monoclinic La2S3 (lanthanum sulfide) (space group C2/m), (010) facet, 18.9 Å thick layer / HISS / theoretical band gap: 3.4 eV [observed: bulk La2S3 (phase not stated): band gap 2.8 eV]